Calculated properties

| compound | symmetry | case | theory | remark | result |
|---|---|---|---|---|---|
| reaction AlH2(EtCp)* → AlH2* + (EtCp)* on Al/Co-terminated CoAl(110) | - | - | RPBE//rev-vdW-DF2 | this method puts whole depositions too far uphill | reaction energy relative to isolated adsorbed species, without coadsorbate interactions -0.21 eV |
| Mg-doped Cu(100) (one substitutional dopant, site 1.8 Å below the surface) | - | - | RPBE on rescaled rev-vdW-DF2 geometries | the same calculation in rev-vdW-DF2 missed its lab check on pure metals | substitution energy E_sub (Mg on the Cu site, elemental solid reference states) -0.13 eV; impurity segregation energy, E(this site) − E(same site type 5.4 Å deep) 0.00 eV |
| Si(100)-(2×1):F with one F on each dimer atom | - | etch step (*Si)2(*SiF)SiF + HF(g) → (*Si)(*SiF)SiF2 + *SiH (HF breaking the Si-Si back bond), 1.18 nm² cell | rev-vdW-DF2//r2SCAN+rVV10 | r2SCAN+rVV10 missed its lab check on barriers | forward activation barrier starting from the adsorbed reactant 1.48 eV; transition state energy with respect to the separated reactants 1.15 eV; barrier height for the reverse reaction 1.82 eV |
| wurtzite-structure AlN containing 25 at.% magnesium and 25 at.% silicon relative to total cations | - | stress-free, one quasi-random Al24Mg12Si12N48 cell, single domain | DFT (LDA) | not checked against measurements | stress-form piezoelectric constant (e33) 1.61 C/m2; stress-form piezoelectric constant (e31) -0.62 C/m2; stress-form piezoelectric constant (e15) -0.34 C/m2; e31,f -1.16 C/m2 |
| amorphous In-Ga-Zn oxide (In:Ga:Zn = 2:1:3) | - | O atom (bonded to 2 In, 1 Ga and 1 Zn; 2.84 Å from the defect) at an O vacancy holding two H (charge 0; as two H on metals; the missing O was bonded to 1 In and 2 Zn; nearest metals Zn at 2.2 Å, In at 2.2 Å, Zn at 2.4 Å, In at 2.9 Å and Zn at 3.2 Å) | DFT-r2SCAN | not checked against measurements; a learned potential made the glass; with the core hole its sign may differ | O 1s BE shift (initial state only) vs. mean O BE of the defect-free film 0.31 eV; ΔEB(O 1s, initial state) with respect to the same site in the defect-free cell -0.06 eV |
| sinoite (Si2N2O) | - | C-vacancy pair (C(N)–V(N)), charge +3, spin 1/2, about C1 symmetry, nucleus: O with 2 Si at 1.61 to 1.64 Å, 2.76 Å from the atom with the most spin | r2SCAN on HSE06 geometries | - | ¹⁷O quadrupolar coupling constant CQ -5.02 MHz; Voronoi atomic spin population ρ 0.024 electrons |
| gaseous Ru(C2H4)(CO)2 | - | name: dicarbonyl(ethylene)ruthenium | ωB97M-V//ωB97X-D3(BJ) | not checked against measurements | vertical ionization potential 8.06 eV; EA_v 0.67 eV; adiabatic electron affinity Eea 1.52 eV; negative-ion vertical detachment energy 2.73 eV |
| Sn_ad on free-standing ML 2H-MoTe2 | - | - | DFT-HSE06 | such sites, shapes and spins missed their lab check | distance from Sn to the nearest Te atom, charge state q = -1 2.85 Å; h_Sn above the outer atomic plane (q = -1) 2.68 Å; QB(Sn) at q = -1 0.06 e |
| SiCl2 adsorbed on Si-terminated tetragonal WSi2(112) | - | - | detailed balance with unit sticking on optB88-vdW//rev-vdW-DF2 | the same calculation in rev-vdW-DF2 missed its lab check on binding energies | log₁₀ of the desorption rate coefficient in s⁻¹ at 200 °C -5.0; log₁₀ of the desorption rate coefficient in s⁻¹ at 300 °C -1.2; log₁₀ of the desorption rate coefficient in s⁻¹ at 400 °C 1.4 |
| a free-standing (110) film of 8 cation layers cut from cubic (fluorite, Fm-3m) CeO2 | - | with 1 NH3 taken up on each face per 42 Å² cell | r2SCAN on r2SCAN+rVV10 geometries | not checked against measurements | surface energy per unit area (mean of both faces, relative to the crystal and free NH3 at 0 K) 0.93 J/m^2; energy relative to the bulk cubic (fluorite, Fm-3m) phase and free NH3 at 0 K 303.2 meV per cation; integral adsorption energy per NH3, starting from the uncovered film (negative for exothermic uptake) -0.739 eV |
| Ge-doped rutile TiO2 (1 Ge replacing Ti in 8 formula units) | - | (101) film clamped to the lattice of SnO2, space group P1 | r2SCAN+rVV10 | not checked against measurements | energy cost of straining the stress-free cell 137.3 meV per formula unit; average in-plane stress (tensile positive) 12.0 GPa; in-plane epitaxial strain applied through basal lattice constant a (positive for tension) 4.01 %; strain applied to the film plane via the c lattice parameter (tension positive) 8.70 % |
| gas-phase reaction TaBr5 + N2H4 → Ta(NH2NH)Br4 + HBr | - | - | PW6B95-D3(BJ)//ωB97X-D3(BJ) | the same calculation in ωB97M-V missed its lab check on activation energies | enthalpy of the singlet transition state for step 2 of 2 relative to the separated reactants at 298 K -40.8 kJ mol⁻¹ |
| regular Si-N bond near the interface of Si2N2O on Si(001) | - | 2.2 Å into the amorphous Si2N2O from interface 1, total charge 0, reaction: Si-N + H2 → Si-H + H-N | DFT-r2SCAN | one path at one site in one model; only H's modes are counted, with one too many at the saddle; not checked against measurements | ΔZPE of the forward barrier for H 0.057 eV; zero-point energy of the transition state minus that of the reactant state, with deuterium 0.040 eV; ΔZPE of the reverse barrier with hydrogen -0.103 eV; ΔE_ZPE,rev (D) -0.073 eV; reaction-energy shift from zero-point motion for ¹H 0.160 eV; zero-point energy contribution to ΔE of reaction, with deuterium 0.113 eV |
| hydroxylated m-HfO2(-111) with terminal and bridging OH coverages of 2.3 and 2.3 nm⁻² | - | N atom (bonded to H, C and N; donating an H bond to O) of intact adsorbed 1,2,4-triazole, coverage 0.76 per nm² | PBEsol ΔSCF on r2SCAN+rVV10 geometries | its lab check passed, but had no case like this | N 1s XPS binding energy referred to the vacuum level of the surface before adsorption and calibrated to a single measured peak 406.53 eV |
| amorphous 10:1:1 indium-gallium-zinc oxide | - | In atom (with a share of the trapped electrons; neighbours O at 2.11, 2.23, 2.25 and 2.27 Å; nearest metal In at 2.83 Å; 3.62 Å from the defect) at interstitial H (charge -1; as a hydroxyl; nearest metals Ga at 2.4 Å, In at 2.8 Å, In at 3.0 Å, In at 3.1 Å and In at 3.1 Å) | LAK ΔSCF on r2SCAN geometries | not checked against measurements; a learned potential made the glass; metals trap two of the electrons, and in HSE06 such forms are almost never as stable as charge +1; includes a lasting rearrangement of the glass; without the cell's charged background, about 0.2 eV higher per unit of positive charge | In 3d core-level shift (CLS) from the mean In binding energy in the pristine film -0.16 eV |
| aqueous cleavage of the Si-Ge bond of Si(OSiH3)(GeH3)2-GeH3 (a cluster model of SiGe under its native oxide) by F⁻ | - | 3 further explicit waters, etchant at 1 mol/L, associative path | ωB97M-V/SMD//B3LYP-D4 | this method missed its lab check; ωB97M-V's barriers for Ge and SiGe are far above those from measured etch rates | gas-phase ΔEel part of the activation Gibbs energy at 25 °C -78.5 kJ mol⁻¹; continuum solvation contribution to ΔG‡ at 25 °C 73.0 kJ mol⁻¹; zero-point vibrational energy (ZPVE) contribution to the Gibbs energy of activation at 25 °C 8.2 kJ mol⁻¹; thermal enthalpy contribution to ΔG‡ at 25 °C -2.3 kJ mol⁻¹; entropic barrier −TΔS‡ at 25 °C 64.1 kJ mol⁻¹ |
| low-density a-InGaZnO4 (ρ = 5.24 g/cm³) | - | Ga atom (bonded to 4 O; 3.03 Å from the defect) at an O vacancy (charge 0; the missing O was bonded to 1 Ga and 2 Zn; nearest metals Ga at 1.6 Å, Zn at 1.7 Å, Zn at 2.1 Å, Zn at 2.9 Å and Ga at 3.0 Å) | DFT-r2SCAN | such values missed their lab check; a learned potential made the glass; includes a lasting rearrangement of the glass; the sign means little, as η is near 1 | ⁷¹Ga quadrupolar coupling constant C_Q 14.7 MHz; EFG tensor asymmetry 0.90 |
| amorphous In-Ga-Zn oxide (In:Ga:Zn = 3:1:2) | - | O atom (bonded to 3 Ga at 1.86 to 1.93 Å), defect-free, quenched sample 3 | DFT-r2SCAN | such values missed their lab check; a learned potential made the glass | NQCC C_Q for ¹⁷O 6.15 MHz; EFG tensor asymmetry 0.23 |
| monoclinic ZrO2 | - | interstitial Zr (Zr(i)), charge +3, spin 1/2, about C1 symmetry, nucleus: Zr with 7 O at 2.01 to 2.26 Å, 2.96 Å from the atom with the most spin | DFT-HSE06 | hardly checked against measurements for such a metal; much of the isotropic part may be the PAW potential's error; the isotropic part is numerically unsure by about 3 MHz; the orbital term is left out, and may be large; the isotropic part lacks core polarization | ⁹¹Zr hyperfine interaction tensor eigenvalue closest to zero 2.50 MHz; intermediate-magnitude principal value of the ⁹¹Zr hyperfine tensor 5.48 MHz; largest-magnitude principal value of the ⁹¹Zr hyperfine tensor 6.56 MHz |
| ordered In0.125Al0.875N | Cm, monoclinic | Cr-on-Al substitution (Cr(Al)), an ordered alloy, on the 4b site with 4 N neighbours at a mean 1.89 Å, with the pure elements as reservoirs | DFT-HSE06 | a hybrid suits this metal reservoir poorly; not checked against measurements | defect formation energy with EF halfway between the VBM and CBM 2.89 eV; favoured charge state with the Fermi energy at the middle of the band gap 0.00 e; formation energy at the VBM for charge state +2 0.38 eV; formation energy at the VBM for charge state +1 0.63 eV; formation energy at the VBM for charge state 0 2.89 eV; formation energy at the VBM for charge state -1 6.50 eV |
| gas-phase dissociative electron attachment e⁻ + NMe3 → NMe2⁻ + CH3 | - | parent molecule: trimethylamine | B2GP-PLYP-D3(BJ)//ωB97X-D3(BJ) | not checked against measurements | reaction threshold energy from thermochemistry at 0 K 2.74 eV |
| (CH3)3CNH2(ads) → CH3C(CH2)(CH3)NH2(ads) + H(ads) on the W(110) surface | - | - | harmonic transition-state theory on optB88-vdW//rev-vdW-DF2 | the same calculation in rev-vdW-DF2 missed its lab check on barriers | 200 °C forward rate constant, log10(k/s⁻¹) 6.3; 300 °C forward rate constant, log10(k/s⁻¹) 7.3; 400 °C forward rate constant, log10(k/s⁻¹) 8.1; log10(k_rev/s⁻¹) at 300 °C, per site at unit coverages 2.5; reactive sticking coefficient at 300 °C (log10) 0.0 |
| free-standing (111) slab of polar orthorhombic (Pca21) Hf0.5Zr0.5O2 with 5 cation layers | - | polar axis c, Hf and Zr in alternate planes, with 6 H2O taken up on each face per 45 Å² cell | r2SCAN+rVV10 | not checked against measurements; some molecules are loosely bound and turn easily; sensitive to the arrangement of H | vacuum level offset ΔE_vac (positive polar face minus negative polar face) -2.76 eV; ionisation energy change ΔIE from the bare film (bulk band-edge reference, two-face average) -0.89 eV |
| gas-phase dissociation SiMe3F → SiMe2F + CH3 | - | - | PBE0-D3(BJ)//ωB97X-D3(BJ) | not checked against measurements | energy required to break the bond at T = 0 K 3.90 eV |